Simulation summary

## hexagonal titanium monoselenide (P6_3/mmc, #194), (10-10) facet, 5.8-Å-thick slab
PBEsol results
work function φ: 3.91 eV